Computed values

Compound, System, Method, Remark, Result
vacuum-separated HfO₂ (001) slab containing 6 cation planes and constructed from the non-centrosymmetric orthorhombic structure (space group Pca2_1), "polar axis c, with 2 × (O replaced by NH) on each face per 26 Å² cell, faces named by its polarization as cut", LDA on r²SCAN+rVV10 geometries, "not checked against measurements; the film left that phase as it relaxed, and what it became depends on the search; rough, as the bare film leaves this phase", "E_sub per O replaced by NH (referenced to the clean slab, NH₃ consumed, H₂O formed, negative if favored) 0.910 eV"
vacuum-separated ZrO₂ (001) slab containing 6 cation planes and constructed from the non-centrosymmetric orthorhombic structure (space group Pca2_1), "polar axis c, with 1 HCl taken up on each face per 27 Å² cell, faces named by its polarization as cut", r²SCAN on r²SCAN+rVV10 geometries, "not checked against measurements; the film left that phase as it relaxed, and what it became depends on the search; rough, as the bare film leaves this phase", "integral adsorption energy per HCl, starting from the uncovered film (negative for exothermic uptake) -1.642 eV"